Calculated properties

Sr2HgSn in Fm-3m; DFT (r2SCAN); bulk modulus 33 GPa
Mg₃HgTe₄ in I4̄2m; r²SCAN+rVV10; bulk modulus 40 GPa
Ba₁₆GeO₁₇ in P1; r²SCAN+rVV10; bulk modulus 69 GPa
ZnZr₆S₄ in Cmcm; DFT (r2SCAN); bulk modulus 126 GPa
Li₂CdBr₄ in Cmmm; r²SCAN+rVV10; bulk modulus 25 GPa
LiGa₂Ge₂ in I4̄2d; DFT (r2SCAN); bulk modulus 58 GPa
In₂AlS₄ in Fd3̄m; DFT (r2SCAN); bulk modulus 75 GPa
DyInI3Cl in P21/c; r²SCAN+rVV10; bulk modulus 13 GPa
Ge₃Se₂S in P3̄m1; r²SCAN+rVV10; bulk modulus 33 GPa
hambergite (Be₂(BO₃)(OH)); DFT (r2SCAN); bulk modulus 80 GPa
MgZn₃Ti₄O₁₂ in R3; DFT (r2SCAN); bulk modulus 190 GPa
K₃C₄S in R3̄m; r²SCAN+rVV10; bulk modulus 36 GPa
yttrium dioxycarbonate in Cmcm; DFT (r2SCAN); bulk modulus 139 GPa
ZnMnIn₄O₈ in F4̄3m; r²SCAN+U; bulk modulus 153 GPa
Bi₂SnS₄ in Pnma; DFT (r2SCAN); bulk modulus 32 GPa
HgTe₃ in Im3̄m; r²SCAN+rVV10; bulk modulus 56 GPa
Mg₅Ag₅Sb in P3m1; r²SCAN+rVV10; bulk modulus 69 GPa
LiIr₃O₈ in Cmmm; DFT (r2SCAN); bulk modulus 199 GPa
BaW6O12 in R-3; DFT (r2SCAN); bulk modulus 122 GPa
RaSiO₃ in C2/c; DFT (r2SCAN); bulk modulus 63 GPa
Ta₄Be₂C₅ in P3̄m1; DFT (r2SCAN); bulk modulus 306 GPa
Pb3HfSn2O9 in P-3; r²SCAN+rVV10; bulk modulus 48 GPa
RbIn₄As₄ in P3̄m1; DFT (r2SCAN); bulk modulus 42 GPa
SrMgZnN₂ in P3m1; DFT (r2SCAN); bulk modulus 111 GPa